Simulation summary

Compound & Space group & Functional & Result \\
\hline
trilithium tantalate & P2/c & r2SCAN meta-GGA & bulk modulus B$_0$ 101 GPa \\
Mg$_2$Sb & P4/nmm & r2SCAN meta-GGA & real part of the relative permittivity at 633 nm 5.0; imaginary part of the dielectric function at 633 nm 14 \\
Ti$_4$ZnGeC$_2$ & P$\bar{6}$m2 & r2SCAN meta-GGA & first-neighbor distance r(Ti–C) 2.10 Å; first-neighbor distance r(Ti–Ge) 2.74 Å; first-neighbor distance r(Ti–Zn) 2.85 Å \\
Cs$_4$AuICl$_2$ & I4/mmm & r2SCAN+rVV10 & Cl 3p orbital occupancy per atom 5.8; barycentre of the filled part of the Cl 3p band referenced to the valence band edge E$_v$ -1.58 eV \\